Calculated properties

Calculations on Ta3InC (Pm-3m, No. 221) with WC yield a density of states within about 0.2 eV of the Fermi level of 1.351 states/eV per atom. Calculations on Hf2ZrC3 (P-3m1, No. 164) (constrained to the Hf2TiC3 lattice) with PBE yield a density of states within about 0.2 eV of the Fermi level of 0.138 states/eV per atom. Calculations on MoTa2C3 (P-3m1, No. 164) with PBEsol yield a density of states within about 0.2 eV of the Fermi level of 0.405 states/eV per atom, a shear modulus (Hill average) of 210.7 GPa, a Young's modulus (Hill average) of 525.8 GPa, an elastic constant C11 of 610.5 GPa, an elastic constant C12 of 186.2 GPa and an elastic constant C13 of 244.6 GPa. With PBEsol, we obtain for Mo3Cu (Pm-3m) a density of states within about 0.2 eV of the Fermi level of 0.577 states/eV per atom, a mean Fermi velocity of 6.255 10⁵ m/s, a shear modulus (Hill average) of 83.51 GPa, a Young's modulus (Hill average) of 225.5 GPa, an elastic constant C11 of 293.3 GPa and an elastic constant C12 of 229.9 GPa.